Computed values

- RhPt2Cu in Cmmm: DFT-r2SCAN volume 14 Å³/atom
- SiBAsO6 in P212121: r²SCAN+rVV10 volume 12 Å³/atom
- SrCeGd11Cu3O24 in P1: DFT-r2SCAN volume 14 Å³/atom
- PtThTe in P4/nmm: r²SCAN+rVV10 volume 26 Å³/atom
- Ni2Na3O6 in C2/m: DFT-r2SCAN volume 11 Å³/atom
- GdGeBO5 in P21/c: DFT-r2SCAN volume 11 Å³/atom
- ordered NiGe0.5Si0.5 in P21/m: DFT-r2SCAN volume 13 Å³/atom
- Cd3CaS4 in Pmn21: r²SCAN+rVV10 volume 26 Å³/atom
- NaSbO2 (sodium antimonite) in C2/c: DFT-r2SCAN volume 17 Å³/atom
- Y4AlO6(AsO4) in Cc: r²SCAN0 volume 14 Å³/atom
- Cu2La2BaN3 in I4/mmm: DFT-r2SCAN volume 18 Å³/atom
- ordered Fe3Sb1.5As0.5 in P63/m: DFT-r2SCAN volume 17 Å³/atom
- Ba4Na2O5 in P-3m1: r²SCAN+rVV10 volume 19 Å³/atom
- KNa3Sn4O4F12 in Pmc21: DFT-HSE06 volume 15 Å³/atom
- Al31MnO47F in P1: DFT-r2SCAN volume 8 Å³/atom
- Sr2MnTiO6 in P4/mmm: DFT-PBEsol volume 11 Å³/atom
- AlGaLi2O4 in Imma: DFT-r2SCAN volume 8 Å³/atom
- Li2SiSe2S in Cmc21: DFT-r2SCAN volume 22 Å³/atom
- Ga2Ag3O6 in C2/m: DFT-r2SCAN volume 12 Å³/atom
- AlHfAu2 in Fm-3m: DFT-r2SCAN volume 18 Å³/atom
- Sn3CoBr3 in P21/m: r²SCAN+rVV10 volume 26 Å³/atom
- Al14Ga8MnMg2Sr8Li7N31 in P1: DFT-r2SCAN volume 12 Å³/atom
- GeWO4 in P21/c: DFT-r2SCAN volume 13 Å³/atom
- Zr2Sc3CsN6 in P-3m1: DFT-r2SCAN volume 13 Å³/atom